Task: estimate the PBE+D3(BJ) result for a (11-20)-oriented surface of CuPt-ordered In₂AsSb (t_film = 6.7 Å).
Answer: electron affinity χ 4.32 eV

Q: What does r2SCAN meta-GGA give for a 2D sheet of CaH₂O₂?
A: The electron affinity χ is 0.78 eV.

Q: What does PBE0@PBE give for a (0001)-oriented surface of beta-Ge₃N₄ (P6₃/m) (t_film = 7.7 Å)?
A: The electron affinity χ is 4.36 eV.

Q: What does HSE06@PBE give for a (010)-oriented surface of Li₂GaAlO₄ (C2/m) (t_film = 4.3 Å)?
A: The electron affinity χ is 3.10 eV.